Within B2GP-PLYP-D3(BJ)//ωB97X-D3(BJ), the gas-phase ion-pair formation e⁻ + iPr → CH3CH⁺ (rearranged) + CH3⁻ + e⁻ (parent molecule: isopropyl radical) (remark: not checked against measurements) is found to have a thermodynamic energy threshold E_thr at 0 K of 11.44 eV.